UHfTa2C4 (R3m) / r2SCAN meta-GGA / equilibrium crystal shape (ECS) elongation: 1.04 / particle flatness (Wulff model): 1 / Wulff area fraction of the main facet family: 100 % / average surface energy γ$_{avg}$ of the Wulff particle: 1.642 J m⁻² / E$_{form}$ (5 nm NP): -0.528 eV/atom / degree of sphericity of the equilibrium crystal habit: 0.81